Calculated properties

double perovskite barium ytterbium niobate by r²SCAN => enthalpy of formation -3.3 eV/atom
Na2PtTe2 (Immm) by r²SCAN+rVV10 => enthalpy of formation -0.8 eV/atom
Mg2RuGe (P63/mmc) by r²SCAN => enthalpy of formation -0.3 eV/atom
Na3Ge3AsP2 (R3m) by r²SCAN => enthalpy of formation -0.3 eV/atom
calcium selenite (CaSeO3) (P21/m) by r²SCAN+rVV10 => enthalpy of formation -2.1 eV/atom
BaCrO3 (P4/mmm) by r²SCAN+rVV10 => enthalpy of formation -2.7 eV/atom
YTeCl (Pmmn) by r²SCAN+rVV10 => enthalpy of formation -2.1 eV/atom
ordered GeI0.5Cl3.5 (Cm) by rev-vdW-DF2 => enthalpy of formation -0.9 eV/atom
Na3Nb2O2(PO4)3 (Cc) by r²SCAN => enthalpy of formation -2.6 eV/atom
MgAuIn (P-62m) by r²SCAN => enthalpy of formation -0.4 eV/atom
NaCdVO4 (Cmcm) by r²SCAN => enthalpy of formation -2.2 eV/atom
BiPdSe (P213) by r²SCAN => enthalpy of formation -0.4 eV/atom
Ag2Nb4O11 (Cc) by r²SCAN => enthalpy of formation -2.4 eV/atom
LiYZn2 (Fm-3m) by r²SCAN => enthalpy of formation -0.3 eV/atom
Ba2LaGaO5 (Pbcm) by r²SCAN => enthalpy of formation -3.0 eV/atom
CsScTe2 (R-3m) by r²SCAN+rVV10 => enthalpy of formation -1.5 eV/atom
BaAgSn3 (I4mm) by GGA-PBEsol => enthalpy of formation -0.5 eV/atom
RaTaN2 (P4/nmm) by r²SCAN+rVV10 => enthalpy of formation -1.2 eV/atom
Cu2Ga2Se3S (Pm) by HSE => enthalpy of formation -0.6 eV/atom
NaZn2ReN4 (P-1) by r²SCAN => enthalpy of formation -0.2 eV/atom
RbBaCuZrO4 (P4/nmm) by r²SCAN => enthalpy of formation -2.6 eV/atom
LiSrBi (P4/nmm) by HSE => enthalpy of formation -1.0 eV/atom
BaLa2BeO5 (I4/mcm) by r²SCAN => enthalpy of formation -3.3 eV/atom
HgPb2 (I4/mmm) by DFT-LDA => enthalpy of formation 0.0 eV/atom; vs lab value: HgPb2 (phase not stated): formation enthalpy 0.05 kcal/mol, or 0.00072 eV/atom
Y2CrO6 (C2/c) by r²SCAN => enthalpy of formation -3.0 eV/atom
Zr2N (I41/amd) by r²SCAN => enthalpy of formation -1.4 eV/atom
InGa2AlSb4 (Pmn21) by r²SCAN+rVV10 => enthalpy of formation -0.2 eV/atom
Ba3CdN (P63/mmc) by GGA-PBEsol => enthalpy of formation -0.4 eV/atom
cerium tantalum nitride (CeTaN3) (R3c) by r²SCAN => enthalpy of formation -1.5 eV/atom
NaGeBr3 (R-3) by r²SCAN => enthalpy of formation -1.1 eV/atom
thorium germanate (ThGeO4) (I41/amd) by r²SCAN => enthalpy of formation -3.0 eV/atom
Cs2PdF6 (Fm-3m) by r²SCAN => enthalpy of formation -2.4 eV/atom